C4H4TlI3N2 (P-1), +1.5% uniaxial strain along [010] | optB88-vdW | computed Eg 1.82 eV
PdNi5 (P4/mmm), FM ordering | MS-B86bl | computed Eg 0.00 eV
Ga4NP2Sb (Pm) | HSE06 | computed Eg 0.00 eV
ordered Sn0.75Ge0.25O2 (Immm) | B3PW91 | computed Eg 3.15 eV
Zr3Pd (Pm-3n) | HISS | computed Eg 0.00 eV
TiBa2STe2Se (Immm), using the Ba2ZrSTe2Se cell parameters | HSE06 (remark: doubtful) | computed Eg 0.25 eV
C6H4BClF3PO2 (C2/c) | rVV10 | computed Eg 3.07 eV
PtSe2 (P2_1/c) | HSE12 | computed Eg 2.18 eV; vs measured: PtSe2 (1T, P-3m1): band gap 0.62 eV (film, bilayer, scanning tunneling spectroscopy)
BaSe2S (P-42_1m) | HSE06 | computed Eg 1.98 eV
ZrLiCsF6 (P312) | r²SCAN | computed Eg 7.58 eV
C10H6Se2 (P-1), at 1.5 GPa | TPSSh | computed Eg 2.76 eV
SrTeSe2 (P4mm) | HSE06 | computed Eg 0.00 eV
Mo3NbTa2 (I4/mmm), (001) biaxial strain, ε∥ = -2.25%, ε⊥ = 0 | r²SCAN | computed Eg 0.00 eV
AlY3La4O12 (P-1) | HSEsol | computed Eg 5.84 eV
GaAlN2 (P63mc) | rev-vdW-DF2 | computed Eg 2.38 eV
Zn8S3O2SeTe2 (Pmm2) | HSE06 | computed Eg 0.00 eV
SrZrSeO6 (P312), on the lattice of SrZrTeO6 | SCAN | computed Eg 2.23 eV
Ni2Co3Mo3 (Pmm2), using the Mo3Co3Pt2 cell parameters | HSE06 | computed Eg 0.00 eV
TiSnPb2O6 (R3m) | PBEsol | computed Eg 2.57 eV
BiGd4SbO4 (P4/mmm) | HISS | computed Eg 0.00 eV
ordered Ba1.5Ca0.5PbO4 (P-3m1) | MS2 | computed Eg 2.27 eV
ZrSiO4 (Cmmm) | PBE0 | computed Eg 3.68 eV; vs measured: ZrSiO4 (amorphous): band gap 6.0 eV
In3GaAs2Sb2 (Amm2), -1% biaxial strain in the (010) plane | N12 | computed Eg 0.00 eV
WYbMg2O6 (R3) | HSE06 (remark: 4f levels left out) | computed Eg 4.94 eV